DFT results

Calculations on ZnCoSe2 (space group P-4m2) with PBEsol+DMFT yield a maximum long-time d-shell magnetic moment in the paramagnetic phase of 2.831 μB and a maximum short-time (τ = 0) d-shell moment of 2.869 μB.